First-principles data

Task: estimate the PBEsol result for Ag1 Mn2 Sc3 (P4/mmm, No. 123) (remark: without LO-TO splitting).
Answer: ω_max(Γ) 244 cm^-1